DFT results

Zr$_{2}$N$_{2}$Te in Immm, orthorhombic, (001)-plane biaxial strain: +1% by HSE06 → largest Te–ligand distance in the first coordination shell 2.991 Å, (001) out-of-plane strain -0.778 %
Sc$_{8}$Te$_{3}$Se$_{9}$ in C2, monoclinic, (010)-plane biaxial strain: +4.5% by HSE06 → largest Te–ligand distance in the first coordination shell 3.025 Å, (010) out-of-plane strain -2.549 %